First-principles data

[PBEsol] Ru2BH [P63/mmc]: total magnetic moment per atom = 0.00 μB/atom
[r2SCAN+rVV10] RbBr3 [Cmc21]: total magnetic moment per atom = 0.00 μB/atom